Simulation summary

At the HSE06-D3(BJ)//r²SCAN+rVV10 with a ωB97M-V cluster correction level, the etch step (*CH2)2(*O)SiF + H(g) → (*CH2)2SiF• + *OH (H• breaking the Si-O back bond, from the O side; CH2 in place of two of the site's O neighbours) on hydroxylated (101) face of α-cristobalite (SiO2) bearing 4.9 Q³ silanols per nm² (A_cell = 1.63 nm²) (remark: not checked against measurements) shows an energy change on adsorption of the intact reactant (negative if bound) of -0.04 eV and a ΔE_rxn from isolated reactants to product of 1.34 eV.
At the HSE06-D3(BJ)//r²SCAN+rVV10 level, the etch step (*Si)2(*SiH)Si(OCH3) + HCl(g) → (*Si)2SiCl(OCH3) + *SiH2 (HCl breaking the Si-Si dimer bond) on (100) silicon with a 2×1 dimer reconstruction and every dimer atom singly H-terminated (A_cell = 1.18 nm²) (remark: not checked against measurements) shows an energy change on adsorption of the intact reactant (negative if bound) of -0.38 eV and a ΔE_rxn from isolated reactants to product of -0.99 eV.